DFT results

TaN (tantalum mononitride) in P6̄2m, vacancy-assisted gallium migration, Ta-substitutional, in a pair with V_Ta, rich limits at Δμi = 0 or zero vacancy formation energy, whichever is reached first, without other compounds
functional: DFT-r2SCAN
remark: this method missed its lab check; may not be converged with the cell's size; diffusion in real samples may be far faster
Ea for diffusion, equilibrium cv, Ta-rich: 7.32 eV
Ea for diffusion, equilibrium cv, N-rich: 4.62 eV

Pd₂Si (palladium silicide) in P6̄2m, vacancy-assisted tin migration, Pd-substitutional, in a pair with V_Pd, rich limits at Δμi = 0 or zero vacancy formation energy, whichever is reached first, without other compounds
functional: PBEsol on r2SCAN geometries
remark: the same calculation in r2SCAN missed its lab check; an upper bound; diffusion in real samples may be far faster
Ea for diffusion, equilibrium cv, Pd-rich: 2.84 eV
Ea for diffusion, equilibrium cv, Si-rich: 1.70 eV

Os (osmium) in P6₃/mmc, vacancy-assisted bismuth migration, substitutional on the Os site, paired with V_Os
functional: RPBE on r2SCAN geometries
remark: the same calculation in r2SCAN missed its lab check on differences between solutes
Ea for diffusion, equilibrium cv: 5.13 eV
activation energy for diffusion with a frozen-in vacancy concentration: 2.06 eV

Mo2C in Pbcn, K migration by the vacancy mechanism, on Mo's site, paired with a vacancy of Mo, axes a < c < b, rich limits set by the pure elements or spontaneous vacancies, ignoring other compounds
functional: optB86b-vdW on r2SCAN geometries
remark: the same calculation in r2SCAN missed its lab check; diffusion in real samples may be far faster
Ea for diffusion, equilibrium cv, Mo-rich: 4.92 eV
Ea for diffusion, equilibrium cv, C-rich: 4.64 eV

MoP (molybdenum phosphide) in P6̄m2, vacancy-assisted iridium migration, P-substitutional, in a pair with V_P, rich limits at Δμi = 0 or zero vacancy formation energy, whichever is reached first, without other compounds
functional: optB86b-vdW on r2SCAN geometries
remark: the same calculation in r2SCAN missed its lab check; an upper bound; diffusion in real samples may be far faster
Ea for diffusion, equilibrium cv, Mo-rich: 3.17 eV
Ea for diffusion, equilibrium cv, P-rich: 4.54 eV

ScAl in Pm3̄m, vacancy-assisted beryllium migration, Al-substitutional, in a pair with V_Al, rich limits at Δμi = 0 or zero vacancy formation energy, whichever is reached first, without other compounds
functional: RPBE on r2SCAN geometries
remark: the same calculation in r2SCAN missed its lab check; the whole cell distorts, so it may depend on the cell's size; an upper bound; diffusion in real samples may be far faster
Ea for diffusion, equilibrium cv, Sc-rich: 2.84 eV
Ea for diffusion, equilibrium cv, Al-rich: 3.70 eV

W₂C (tungsten semicarbide) in P3̄1m, vacancy-assisted bismuth migration, W-substitutional, in a pair with V_W, rich limits at Δμi = 0 or zero vacancy formation energy, whichever is reached first, without other compounds
functional: PBEsol on r2SCAN geometries
remark: the same calculation in r2SCAN missed its lab check; diffusion in real samples may be far faster
Ea for diffusion, equilibrium cv, W-rich: 3.95 eV
Ea for diffusion, equilibrium cv, C-rich: 3.85 eV

NbSi₂ (niobium disilicide) in P6₂22, vacancy-assisted cobalt migration, Si-substitutional, in a pair with V_Si, rich limits at Δμi = 0 or zero vacancy formation energy, whichever is reached first, without other compounds
functional: PBEsol on r2SCAN geometries
remark: the same calculation in r2SCAN missed its lab check; diffusion in real samples may be far faster
Ea for diffusion, equilibrium cv, Nb-rich: 2.37 eV
Ea for diffusion, equilibrium cv, Si-rich: 3.35 eV

TiAl₃ (titanium trialuminide) in I4/mmm, vacancy-assisted tungsten migration, W on an Al site next to an Al vacancy, the lowest-energy complex having W shifted to Ti's site, μ limits set by elemental references or spontaneous vacancies, other phases excluded
functional: optB86b-vdW on r2SCAN geometries
remark: the same calculation in r2SCAN missed its lab check; a lower, disordered structure isn't counted; an upper bound; diffusion in real samples may be far faster
Ea for diffusion, equilibrium cv, Ti-rich: 2.68 eV
Ea for diffusion, equilibrium cv, Al-rich: 3.21 eV

IrO₂ (iridium dioxide) in P4₂/mnm, vacancy-assisted tin migration, Ir-substitutional, in a pair with V_Ir, rich limits at Δμi = 0 or zero vacancy formation energy, whichever is reached first, without other compounds
functional: DFT-r2SCAN
remark: this method missed its lab check; a structure wasn't relaxed in its final electronic state; diffusion in real samples may be far faster
Ea for diffusion, equilibrium cv, Ir-rich: 8.80 eV
Ea for diffusion, equilibrium cv, O-rich: 5.95 eV

NiAl (nickel monoaluminide) in Pm3̄m, vacancy-assisted iridium migration, Ni-substitutional, in a pair with V_Ni, rich limits at Δμi = 0 or zero vacancy formation energy, whichever is reached first, without other compounds
functional: PBEsol on r2SCAN geometries
remark: the same calculation in r2SCAN missed its lab check; diffusion in real samples may be far faster
Ea for diffusion, equilibrium cv, Ni-rich: 4.42 eV
Ea for diffusion, equilibrium cv, Al-rich: 3.30 eV

RuSi (ruthenium monosilicide) in Pm3̄m, vacancy-assisted iron migration, Si-substitutional, in a pair with V_Si, rich limits at Δμi = 0 or zero vacancy formation energy, whichever is reached first, without other compounds
functional: PBEsol on r2SCAN geometries
remark: the same calculation in r2SCAN missed its lab check; diffusion in real samples may be far faster
Ea for diffusion, equilibrium cv, Ru-rich: 3.18 eV
Ea for diffusion, equilibrium cv, Si-rich: 4.10 eV

NbN (niobium mononitride) in P6̄m2, vacancy-assisted zinc migration, N-substitutional, in a pair with V_N, rich limits at Δμi = 0 or zero vacancy formation energy, whichever is reached first, without other compounds
functional: RPBE on r2SCAN geometries
remark: the same calculation in r2SCAN missed its lab check; diffusion in real samples may be far faster
Ea for diffusion, equilibrium cv, Nb-rich: 3.95 eV
Ea for diffusion, equilibrium cv, N-rich: 5.86 eV

Zr in P63/mmc, La migration by the vacancy mechanism, on Zr's site, paired with a vacancy of Zr
functional: optB86b-vdW on r2SCAN geometries
remark: the same calculation in r2SCAN missed its lab check on differences between solutes
Ea for diffusion, equilibrium cv: 2.51 eV
activation energy for diffusion with a frozen-in vacancy concentration: 0.34 eV

TiB₂ (titanium diboride) in P6/mmm, vacancy-assisted magnesium migration, Ti-substitutional, in a pair with V_Ti, rich limits at Δμi = 0 or zero vacancy formation energy, whichever is reached first, without other compounds
functional: PBEsol on r2SCAN geometries
remark: the same calculation in r2SCAN missed its lab check; may not be converged with the cell's size; diffusion in real samples may be far faster
Ea for diffusion, equilibrium cv, Ti-rich: 11.59 eV
Ea for diffusion, equilibrium cv, B-rich: 8.20 eV

Ti (titanium) in P6₃/mmc, vacancy-assisted ruthenium migration, substitutional on the Ti site, paired with V_Ti
functional: RPBE on r2SCAN geometries
remark: the same calculation in r2SCAN missed its lab check on differences between solutes; a lower path may be missing
Ea for diffusion, equilibrium cv: 2.53 eV
activation energy for diffusion with a frozen-in vacancy concentration: 0.44 eV

Ti₂AlN in P6₃/mmc, vacancy-assisted calcium migration, substitutional on the Al site, paired with V_Al
functional: RPBE on r2SCAN geometries
remark: the same calculation in r2SCAN missed its lab check; diffusion in real samples may be far faster
activation energy of diffusion with equilibrium vacancies, referenced to bulk Al: 3.46 eV

Re in P63/mmc, Na migration by the vacancy mechanism, on Re's site, paired with a vacancy of Re
functional: optB86b-vdW on r2SCAN geometries
remark: the same calculation in r2SCAN missed its lab check on differences between solutes
Ea for diffusion, equilibrium cv: 4.51 eV
activation energy for diffusion with a frozen-in vacancy concentration: 1.18 eV

OsAl in Pm3̄m, vacancy-assisted zirconium migration, Al-substitutional, in a pair with V_Al, rich limits at Δμi = 0 or zero vacancy formation energy, whichever is reached first, without other compounds
functional: DFT-r2SCAN
remark: this method missed its lab check; an upper bound; diffusion in real samples may be far faster
Ea for diffusion, equilibrium cv, Os-rich: 6.16 eV
Ea for diffusion, equilibrium cv, Al-rich: 7.04 eV

RhAl in Pm-3m, Cu migration by the vacancy mechanism, on Al's site, paired with a vacancy of Al, rich limits set by the pure elements or spontaneous vacancies, ignoring other compounds
functional: DFT-r2SCAN
remark: this method missed its lab check; diffusion in real samples may be far faster
Ea for diffusion, equilibrium cv, Rh-rich: 2.52 eV
Ea for diffusion, equilibrium cv, Al-rich: 4.30 eV

HfB₂ (hafnium diboride) in P6/mmm, vacancy-assisted osmium migration, Hf-substitutional, in a pair with V_Hf, rich limits at Δμi = 0 or zero vacancy formation energy, whichever is reached first, without other compounds
functional: RPBE on r2SCAN geometries
remark: the same calculation in r2SCAN missed its lab check; may not be converged with the cell's size; an upper bound; diffusion in real samples may be far faster
Ea for diffusion, equilibrium cv, Hf-rich: 8.87 eV
Ea for diffusion, equilibrium cv, B-rich: 5.94 eV

Ag (elemental silver) in Fm3̄m, vacancy-assisted hafnium migration, substitutional on the Ag site, paired with V_Ag
functional: optB86b-vdW on r2SCAN geometries
remark: the same calculation in r2SCAN missed its lab check on differences between solutes
Ea for diffusion, equilibrium cv: 1.92 eV
activation energy for diffusion with a frozen-in vacancy concentration: 0.97 eV

Ta₂C (tantalum hemicarbide) in P3̄m1, vacancy-assisted lanthanum migration, Ta-substitutional, in a pair with V_Ta, rich limits at Δμi = 0 or zero vacancy formation energy, whichever is reached first, without other compounds
functional: DFT-r2SCAN
remark: this method missed its lab check; diffusion in real samples may be far faster
Ea for diffusion, equilibrium cv, Ta-rich: 7.52 eV
Ea for diffusion, equilibrium cv, C-rich: 6.42 eV

Ti2CN in I41/amd, V migration by the vacancy mechanism, an ordered alloy, on Ti's site, paired with a vacancy of Ti
functional: DFT-r2SCAN
remark: this method missed its lab check; diffusion in real samples may be far faster
activation energy of diffusion with equilibrium vacancies, referenced to bulk Ti: 9.74 eV

HfC (hafnium monocarbide) in Fm3̄m, vacancy-assisted manganese migration, C-substitutional, in a pair with V_C, rich limits at Δμi = 0 or zero vacancy formation energy, whichever is reached first, without other compounds
functional: optB86b-vdW on r2SCAN geometries
remark: the same calculation in r2SCAN missed its lab check; diffusion in real samples may be far faster
Ea for diffusion, equilibrium cv, Hf-rich: 2.21 eV
Ea for diffusion, equilibrium cv, C-rich: 3.62 eV

Mo₃Al in Pm3̄n, vacancy-assisted nickel migration, Mo-substitutional, in a pair with V_Mo, rich limits at Δμi = 0 or zero vacancy formation energy, whichever is reached first, without other compounds
functional: PBEsol on r2SCAN geometries
remark: the same calculation in r2SCAN missed its lab check; an upper bound; diffusion in real samples may be far faster
Ea for diffusion, equilibrium cv, Mo-rich: 5.74 eV
Ea for diffusion, equilibrium cv, Al-rich: 5.42 eV

AuAl₂ (purple gold) in Fm3̄m, vacancy-assisted rhodium migration, Al-substitutional, in a pair with V_Al, rich limits at Δμi = 0 or zero vacancy formation energy, whichever is reached first, without other compounds
functional: optB86b-vdW on r2SCAN geometries
remark: the same calculation in r2SCAN missed its lab check; diffusion in real samples may be far faster
Ea for diffusion, equilibrium cv, Au-rich: 1.83 eV
Ea for diffusion, equilibrium cv, Al-rich: 2.49 eV